Calculated properties

We ran r²SCAN on r²SCAN+rVV10 geometries on intact adsorbed Si2Cl6 on HfO2 (amorphous, 6.7 surface OH per nm²) (coverage = 0.84/nm2) (remark: one small patch, and a learned potential made the glass; at best metastable, as a reacted form is lower) and found that its vacuum-level shift upon adsorption (vs. the adsorbate-free surface) is 1.47 eV.